Computed values

Within r2SCAN, orthorhombic CdHgZn<sub>2</sub>Te<sub>4</sub> (space group Pmm2) is found to have a unit cell dimension a of 4.465 Å, a b of 8.924 Å and a cell length c of 6.385 Å.